Simulation summary

Fe₂Ir₃ (0001) (R3̄m) (d_slab = 10.6 Å) was studied in DFT (r2SCAN), where its surface energy equals 1.82 J/m2.
Within DFT-PBEsol, LaPtAs (112̄0) (P6̄m2) (d_slab = 4.3 Å) is found to have a surface energy of 1.27 J/m2.
Within hybrid DFT (HSE06), the (110) surface of SrCO3 (Ama2) (10.7 Å film) is found to have a surface energy of 0.32 J/m2.
Within hybrid DFT (HSE06), the (11-20) surface of Pt2Ga2Al (P-3m1) (12.7 Å film) (remark: doubtful: it includes the strain energy of another functional's geometry) is found to have a surface energy of 1.30 J/m2.
Within DFT-PBEsol, FePt₅ (101̄0) (P6̄2m) (d_slab = 8.2 Å) is found to have a surface energy of 2.38 J/m2.
Within MACE-MPA-0 (machine-learned potential), Fe₃As (0001) (P6₃/mmc) (d_slab = 8.4 Å) is found to have a surface energy of 1.03 J/m2.
Au₃Ag₅ (100) (I4̄m2) (d_slab = 6.1 Å) was studied in DFT-PBEsol, where its surface energy equals 1.19 J/m2.
Nb₅Se₄ (001) (I4/m) (d_slab = 6.8 Å) was studied in DFT-PBEsol, where its surface energy equals 1.51 J/m2.
MgZn₃Se₃Te (112̄0) (P3m1) (d_slab = 8.2 Å) was studied in PET-OMAD-S (machine-learned potential), where its surface energy equals 0.31 J/m2.
Within N12-SX, NaO (110) (Cmce) (d_slab = 6.4 Å) (remark: doubtful: it includes the strain energy of another functional's geometry) is found to have a surface energy of 0.59 J/m2.
Within DFT (r2SCAN), the (100) surface of SrIrCoB2 (I-4m2) (7.5 Å film) is found to have a surface energy of 1.97 J/m2.
Within optPBE-vdW, NiSn₃ (0001) (P6₃/m) (d_slab = 7.9 Å) (remark: doubtful: it includes the strain energy of another functional's geometry) is found to have a surface energy of 0.60 J/m2.
KBiS₂ (112̄0) (P3̄m1) (d_slab = 8.1 Å) was studied in PBEsol+D3(BJ) (remark: doubtful: it includes the strain energy of another functional's geometry), where its surface energy equals 0.70 J/m2.
Within HISS, Ni₂CuSn₄ (101̄1) (R3̄m) (d_slab = 7.1 Å) (remark: doubtful: it includes the strain energy of another functional's geometry) is found to have a surface energy of 0.92 J/m2.
Within DFT-PBEsol, Cs₂AuMnBr₆ (100) (I4/mmm) (d_slab = 7.7 Å) is found to have a surface energy of 0.11 J/m2.
Lu₂Zr₂O₇ (010) (C2/m) (d_slab = 9.2 Å) was studied in SevenNet-l3i5+D3(BJ) (machine-learned potential), where its surface energy equals 1.40 J/m2.
U₂O₂Te (101) (I4/mmm) (d_slab = 3.7 Å) was studied in SevenNet-0 (machine-learned potential), where its surface energy equals 0.90 J/m2.
Within PET-OMat-S (machine-learned potential), Ce₂O₂S (112̄0) (P3̄m1) (d_slab = 5.9 Å) is found to have a surface energy of 0.88 J/m2.
Within PET-OMat-S (machine-learned potential), the (11-20) surface of CsLuTe2 (P63/mmc) (8.8 Å film) is found to have a surface energy of 0.28 J/m2.
SrSc₂In₃ (101) (P4/mmm) (d_slab = 10.4 Å) was studied in DFT-PBEsol, where its surface energy equals 1.05 J/m2.
Within DFT-PBEsol, Ag₂SbS₃ (100) (Imm2) (d_slab = 9.2 Å) (remark: doubtful: the cells may differ in a second way, such as a distortion that only some of them made, so their differences needn't come from the stated change) is found to have a surface energy of 0.20 J/m2.
YbZn₂As₂ (112̄0) (P3̄m1) (d_slab = 4.1 Å) was studied in hybrid DFT (HSE06) (remark: doubtful: it includes the strain energy of another functional's geometry), where its surface energy equals 0.67 J/m2.
K₂NiF₆ (111) (Fm3̄m) (d_slab = 14.0 Å) was studied in DFT-PBEsol, where its surface energy equals 0.12 J/m2.
Within r²SCAN+D3(BJ), W₂IrRh (100) (I4/mmm) (d_slab = 9.7 Å) is found to have a surface energy of 4.07 J/m2.